Computed values

## In2Al3P2Sb3 [Cm], neutral In vacancy (next to 4 P), 30-atom cell, from the pure elements
r2SCAN results
energy of formation: 4.08 eV

## tetragonal In$_{3}$Sc$_{2}$YN$_{6}$ [No. 123], neutral In-site vacancy (V$_{In}$) (site 2 of 2), 48-site supercell, all Δμ = 0 relative to the elemental phases
r2SCAN results
energy of formation: 4.77 eV

## tetragonal CrNbN [No. 129], neutral N interstitial (N$_{i}$), 24-site supercell, all Δμ = 0 relative to the elemental phases
PBEsol results
energy of formation: -0.23 eV

## dittmarite-type KH$_{2}$CoPO$_{5}$, neutral K-site vacancy (V$_{K}$), 40-site supercell, all Δμ = 0 relative to the elemental phases
r²SCAN+rVV10 results
remark: doubtful: it includes the strain energy of another functional's geometry
energy of formation: 3.97 eV